Computed values

[r2SCAN] Bi on Ni's site in amorphous Ni50Ta50, mean over sites (remark: not checked against measurements; a learned potential made the glass; some hops end in hardly any well; only 1 site gave a value; sites were chosen for an easy hop of the host's atom): vacancy exchange barrier with a neighboring Ni vacancy = 2.48 eV
[r2SCAN] Nb_Ni in a-Ni50Ta50, average over sites (remark: not checked against measurements; a learned potential made the glass; some hops end in hardly any well; only 1 site gave a value; sites were chosen for an easy hop of the host's atom): vacancy exchange barrier with a neighboring Ni vacancy = 2.73 eV